Computed values

According to DFT (r2SCAN), substitutional S on the P site in trigonal Al₃PAs₂ (space group P3m1) (1 out of 4) (remark: doubtful) has a total spin moment ms of the cell of 0.106 Bohr magnetons and a maximum spin magnetic moment on a single atom of 0.004 Bohr magnetons.

At the PBE+D3(BJ) level, a neutral Ga-site vacancy (4-fold site) in monoclinic gallium oxide (supercell of 30 atoms) shows a total spin moment ms of the cell of 3 Bohr magnetons and a maximum spin magnetic moment on a single atom of 0.657 Bohr magnetons.

According to DFT (PBE), substitutional C on the N site (site 1 of 6) in trigonal YSc₂In₃N₆ (space group P3m1) (1 out of 18) (remark: doubtful) has a total spin moment ms of the cell of 0.219 Bohr magnetons and a maximum spin magnetic moment on a single atom of 0.070 Bohr magnetons.

According to r²SCAN+D3(BJ)-ATM, a neutral Cu-site vacancy (site 1 of 2) in monoclinic ordered CuIn₀.₂₅Ga₀.₇₅O₂ (space group P2/m) (supercell of 32 atoms) has a total spin moment ms of the cell of 1 Bohr magnetons and a maximum spin magnetic moment on a single atom of 0.154 Bohr magnetons.

According to DFT (PBE), substitutional Bi on the Se site in rhombohedral manganese selenide (space group R3̄m) (1 out of 14) (remark: doubtful: the moment doesn't fit the electron count, so bands are partly filled on this k-mesh) has a total spin moment ms of the cell of 0.557 Bohr magnetons and a maximum spin magnetic moment on a single atom of 4.310 Bohr magnetons.

According to DFT (r2SCAN), substitutional Ta on the W site (site 3 of 3) in hexagonal ordered WS₁.₅Se₀.₅ (space group P6̄m2) (25% Ta-doped) (remark: doubtful: the moment doesn't fit the electron count, so bands are partly filled on this k-mesh) has a total spin moment ms of the cell of 0.531 Bohr magnetons and a maximum spin magnetic moment on a single atom of 0.307 Bohr magnetons.

At the PBE+D3 level, a neutral B-site vacancy in cubic B₄SbP₃ (space group P4̄3m) (supercell of 32 atoms) (remark: doubtful) shows a total spin moment ms of the cell of 0.018 Bohr magnetons and a maximum spin magnetic moment on a single atom of 0.001 Bohr magnetons.

According to DFT (PBEsol), substitutional Li on the Be site in chalcopyrite BeGeP₂ (1 out of 8) (remark: doubtful) has a total spin moment ms of the cell of 0.171 Bohr magnetons and a maximum spin magnetic moment on a single atom of 0.013 Bohr magnetons.

At the mBJ level, a neutral N-site vacancy in cubic germanium nitride (space group I4̄3d) (supercell of 28 atoms) shows a total spin moment ms of the cell of 1 Bohr magnetons and a maximum spin magnetic moment on a single atom of 0.140 Bohr magnetons.

At the mBJ level, substitutional Al on the Hf site (site 1 of 2) in orthorhombic Hf₃SnO₈ (space group Immm) (1 out of 6) shows a total spin moment ms of the cell of 1 Bohr magnetons and a maximum spin magnetic moment on a single atom of 0.352 Bohr magnetons.

At the DFT (PBEsol) level, a neutral Zr-site vacancy in cubic ordered BaZr₀.₅Ti₀.₅O₃ (space group Fm3̄m) (supercell of 40 atoms) (remark: doubtful: the moment doesn't fit the electron count, so bands are partly filled on this k-mesh) shows a total spin moment ms of the cell of 3.335 Bohr magnetons and a maximum spin magnetic moment on a single atom of 0.241 Bohr magnetons.

According to DFT (r2SCAN), the neutral Ti self-interstitial in trigonal TiSn₂S₄Se₂ (space group P3m1) (supercell of 36 atoms) (remark: doubtful: the moment doesn't fit the electron count, so bands are partly filled on this k-mesh) has a total spin moment ms of the cell of 0.625 Bohr magnetons and a maximum spin magnetic moment on a single atom of 0.205 Bohr magnetons.

At the HSE06+D3(BJ) level, neutral F at an interstitial site in trigonal InGaAlSb₃ (space group P3m1) (supercell of 24 atoms) (remark: doubtful) shows a total spin moment ms of the cell of 0.000 Bohr magnetons and a maximum spin magnetic moment on a single atom of 0.000 Bohr magnetons.

According to LAK, a neutral N-site vacancy (site 5 of 6) in monoclinic InAl₅N₆ (space group Cm) (supercell of 36 atoms) (remark: doubtful) has a total spin moment ms of the cell of 0.001 Bohr magnetons and a maximum spin magnetic moment on a single atom of 0.000 Bohr magnetons.

According to DFT (PBE), substitutional In on the Mg site in trigonal SrMg₂As₂ (space group P3̄m1) (8.33% In-doped, at a (0001) biaxial strain of -3% (ordered structure's axes)) (remark: doubtful) has a total spin moment ms of the cell of 0.138 Bohr magnetons and a maximum spin magnetic moment on a single atom of 0.004 Bohr magnetons.

At the DFT (r2SCAN) level, a neutral Ga-site vacancy (site 2 of 3) in monoclinic ordered Ga₀.₅Al₀.₅N (space group Cm) (supercell of 36 atoms) shows a total spin moment ms of the cell of 3 Bohr magnetons and a maximum spin magnetic moment on a single atom of 0.466 Bohr magnetons.

According to r²SCAN+rVV10, a neutral Mn vacancy in MnS (space group R-3m) (28-atom cell) (remark: doubtful: the moment doesn't fit the electron count, so bands are partly filled on this k-mesh) has a total spin moment ms of the cell of 3.8 Bohr magnetons and a maximum spin magnetic moment on a single atom of 4.236 Bohr magnetons.

According to DFT (PBE), N substituting for O (site 3 of 5) in Ba2SrTi3O9 (space group Amm2) (11.1% N) has a total spin moment ms of the cell of 1 Bohr magnetons and a maximum spin magnetic moment on a single atom of 0.854 Bohr magnetons.

According to r²SCAN+rVV10, Pb substituting for In in InGaAl3N5 (space group R3m) (1 in 4) has a total spin moment ms of the cell of 0.969 Bohr magnetons and a maximum spin magnetic moment on a single atom of 0.276 Bohr magnetons.

According to PBE+D3, a neutral As-site vacancy (next to 2 Al, 1 Ga and 1 In) in monoclinic InGaAlAs₃ (space group Cm) (supercell of 36 atoms) (remark: doubtful: the moment doesn't fit the electron count, so bands are partly filled on this k-mesh) has a total spin moment ms of the cell of 0.575 Bohr magnetons and a maximum spin magnetic moment on a single atom of 0.169 Bohr magnetons.

At the r²SCAN+D3(BJ)-ATM level, a neutral N-site vacancy (site 4 of 6) in monoclinic ordered Ga₀.₅Al₀.₅B₂N₃ (space group Cm) (supercell of 36 atoms) shows a total spin moment ms of the cell of 1 Bohr magnetons and a maximum spin magnetic moment on a single atom of 0.119 Bohr magnetons.

At the optB88-vdW level, a neutral Nb-site vacancy (site 1 of 3) in orthorhombic TaNb₅N₆ (space group Pmm2) (supercell of 24 atoms) (remark: doubtful) shows a total spin moment ms of the cell of 0.000 Bohr magnetons and a maximum spin magnetic moment on a single atom of 0.001 Bohr magnetons.

According to DFT (r2SCAN), substitutional Sb on the Pb site (next to 1 Se and 5 Te) in tetragonal ordered PbSe₀.₂Te₀.₈ (space group I4/mmm) (10% Sb-doped) (remark: doubtful) has a total spin moment ms of the cell of 1 Bohr magnetons and a maximum spin magnetic moment on a single atom of 0.278 Bohr magnetons.

According to DFT (r2SCAN), substitutional Ta on the Sn site in cubic Ba₂SnTiO₆ (space group Fm3̄m) (1 out of 4) (remark: doubtful) has a total spin moment ms of the cell of 0.332 Bohr magnetons and a maximum spin magnetic moment on a single atom of 0.090 Bohr magnetons.